## Zr4CN3 [P2/m]
DFT-HSE06 results
theoretical bandgap energy: 0.00 eV

## ZrHfCN [I-4m2]
DFT-PBEsol results
theoretical bandgap energy: 0.00 eV